Formula, Symmetry, Case, Method, Result
AgCu7, Fm-3m, -, MACE-MPA-0 (machine-learned potential), incompressibility 124 GPa
PbSnTe2, P21/m, -, PBEsol, calculated VBM–CBM gap 0.24 eV
Ag4Se8Sn3, R-3m, -2.4% equibiaxial strain in (11-20), MACE-MPA-0 (machine-learned potential), V/N 25.2 Å^3/atom
Hg2S5Se2Zn5, R3m, "under biaxial strain of +1.6% in the (0001) plane, other dimensions fixed", HSE06, mean nearest-neighbor separation 2.412 Å; shortest S–neighbor distance in the first coordination shell 2.352 Å; distance from S to its farthest first-shell neighbor 2.558 Å
Ba4NiAu, C2/m, -, HSE06, calculated VBM–CBM gap 0.00 eV
Ag2LiSbTe4, I-42m, -, PET-OMAD-S+D3(BJ) (machine-learned potential), V/N 30.4 Å^3/atom
Ag7Au2, I4/mmm, -, PET-OMat-S (machine-learned potential), V/N 17.8 Å^3/atom
Hf4C2AsSe, P-6m2, -, PBEsol, mean density of states in a window of roughly ±0.2 eV centred on E_F 0.309 states/eV per atom